Simulation summary

r²SCAN gives AgTaZr in P4/nmm an enthalpy of formation of -0.05 eV/atom.
r²SCAN predicts that BaSc2Y in P4/mmm has an enthalpy of formation of 0.27 eV/atom.